We ran r²SCAN+rVV10 on the etch step (*Si)2GeF2 + HF(g) → (*Si)GeF3 + *SiH (HF breaking the Ge-Si back bond; once the site has reacted with 1 F2; Ge in place of the reacting Si atom) on dimer-reconstructed Si(100)-(2×1) surface with each dimer atom capped by one F (1.18 nm² cell) (remark: this method missed its lab check on barriers) and found that its activation barrier relative to the adsorbed state is 1.73 eV, its transition-state energy relative to the separated reactants is 1.34 eV, its barrier height for the reverse reaction is 1.65 eV and its effective barrier, defined as the largest rise from any state to a later state is 1.73 eV.
When the reaction O-H* + SiMe3(OMe) + H2O → O-SiMe3* + MeOH + H2O (first ligand exchange) on α-cristobalite SiO₂(101) with 4.9 single Si-OH groups per nm² (1.63 nm² cell) is calculated with rev-vdW-DF2//r²SCAN+rVV10 (remark: r2SCAN+rVV10 missed its lab check on barriers), the activation barrier relative to the adsorbed state is 1.47 eV, the transition-state energy relative to the separated reactants is 0.01 eV and the reverse reaction barrier relative to the adsorbed product state is 1.42 eV.